Simulation summary

crystal  method  interlayer distance at the interface [Å]
Ni(001)/HfSiO4(100) stack  r2SCAN+rVV10  1.65
V(110)/baddeleyite-structured ZrO2(001) stack  r2SCAN+rVV10  1.23
Ni(001) on ZnO(10−10) (wurtzite structure)  r2SCAN+rVV10  1.85
Sr(001)/La2O3(0001) stack  r2SCAN+rVV10  2.33
Mo(110)/rutile-structured TiO2(110) stack  r2SCAN+rVV10  1.37
Ta(110)/MgAl2O4(001) stack  r2SCAN+rVV10  2.41
V(110) on YOF(0001) (rhombohedral oxyfluoride structure)  r2SCAN+rVV10  2.21
Sn(100)/BaO-terminated BaZrO3(001) stack  r2SCAN+rVV10  2.89
V(110) on MgTiO3(10−14) (ilmenite structure)  r2SCAN+rVV10  1.20
TiN(001) on ZnF2(100) (rutile structure)  r2SCAN+rVV10  1.99
Hf(0001) on YF3(111) (β-YF3 structure)  r2SCAN+rVV10  1.42
Rh(111)/YAlO3(001) stack  r2SCAN+rVV10  1.95
W(110) on Y2Si2O7(110) (thortveitite structure)  r2SCAN+rVV10  1.66
Ti(0001) on YF3(010) (β-YF3 structure)  r2SCAN+rVV10  1.66
Au(001) on Sr-ended SrHfO3(010) (orthorhombic perovskite structure)  r2SCAN+rVV10  2.61
Pt(001)/BaO(001) stack  r2SCAN+rVV10  2.54
Ni(001)/polar orthorhombic hafnia-structured ZrO2(110) stack  r2SCAN+rVV10  1.98
K(110)/LiF(110) stack  r2SCAN+rVV10  2.47
Rh(001)/LaScO3(100) stack  r2SCAN+rVV10  1.59
Ta(110)/LaScO3(100) stack  r2SCAN+rVV10  1.41
TiN(001)/ZrSiO4(101) stack  r2SCAN+rVV10  2.08
Cu(001)/polar orthorhombic hafnia-structured ZrO2(100) stack  r2SCAN+rVV10  1.71
Ni(001)/Ti-terminated PbTiO3(100) stack  r2SCAN+rVV10  1.85
Au(111)/LaAlO3(10−10) stack  r2SCAN+rVV10  1.93